- tetragonal InCuMg₂S₄ [I4̄2m]: r2SCAN meta-GGA (remark: without LO-TO splitting) highest Γ-point phonon frequency 355 cm⁻¹